DFT results

At the DFT (r2SCAN) level, the (100) surface of potassium vanadium oxide KV₄O₈ (space group #87) shows a γ_surf of 0.55 J/m^2.
At the DFT (r2SCAN) level, a (102)-oriented tetragonal PtS surface (remark: may be polar) shows a γ_surf of 1.19 J/m^2.
According to DFT (r2SCAN), the (001) surface of sodium platinum oxide NaPt₃O₆ (space group #65) has a γ_surf of 1.56 J/m^2.
According to DFT (r2SCAN), the (221) surface of MnFe2Sn3 (space group Cmmm) has a γ_surf of 1.07 J/m^2.
According to DFT (r2SCAN), the (140) surface of Y-Au-Zn compound Y₃Au₄Zn₂ (space group #38) has a γ_surf of 1.18 J/m^2.
According to DFT (r2SCAN), a (010)-oriented Zn₂GeS₄ surface (space group #31) has a γ_surf of 0.47 J/m^2.
According to DFT (r2SCAN), the (11-22) surface of Zr5Sn3Si (space group P63/mcm) has a γ_surf of 1.61 J/m^2.
According to DFT (r2SCAN), the (111) surface of pyrite-type OsS2 (space group Pa-3) has a γ_surf of 1.82 J/m^2.